DFT results

Compound  Space group  Case  Method  Remark  Result  observed
Bi2FeAlO6  R3  -2% biaxial strain in the (0001) plane  PET-OMat-S (machine-learned potential)  not the ground state  volume 11.8 Å³/atom  -
ZrSiTe  P4/nmm  -  rev-vdW-DF2  -  lowest optical phonon at the zone centre (negative if imaginary) 75.57 cm⁻¹  -
PbSn3Ge4  Amm2  -  SevenNet-0 (machine-learned potential)  -  formation energy 0.09 eV/atom  -
VMoSeTe3  P3m1  -  rev-vdW-DF2  -  calculated band gap 0.00 eV  -
Ba2TaRuO6  P4/mmm  -  rSCAN  -  magnetic moment 0.11 μB/atom  -
Cr4MnFeB4  P4/m  -  DFT-PBEsol  -  volume 8.5 Å³/atom  -
Ti3CoPd2Ge3  Amm2  +2% uniaxial strain along [001]  DFT-PBE  -  longest distance from Ti to its first shell of neighbours 3.032 Å; mean transverse strain -0.701 %  -
InAl3O6  R32  R3 order with 38% unlike pairs  DFT-PBE  -  hole mass (harmonic mean over directions) 1.808 m_e  -
CoNi2Cu  R3m  -1.2% uniaxial strain along [11-20]  DFT-PBEsol  -  density of states within about 0.2 eV of the Fermi level 1.081 states/eV per atom; mean Fermi velocity 2.848 10⁵ m/s; spin polarisation near the Fermi level -66.32 %; largest spin moment on one atom 1.639 μB  -
Ta2NbSi6  C222  (001) plane strained biaxially by -1%  DFT (r2SCAN)  doubtful: the average over energy may be far from the value at the Fermi level itself, and can even change the other way  density of states within about 0.2 eV of the Fermi level 0.362 states/eV per atom  -
copper disulphide (CuS2)  Pnnm  -  DFT-PBEsol  -  calculated band gap 0.00 eV  CuS2 (pyrite, Pa-3): band gap = 0 eV (a metal, no gap)
HfTi3C2N2  Pmm2  uniaxial strain ∥ [010]: +3%, transverse dimensions constant  GFN1-xTB (tight binding)  -  energy relative to the unstrained cell 11.79 meV/atom; uniaxial stress, positive in tension 10.98 GPa  -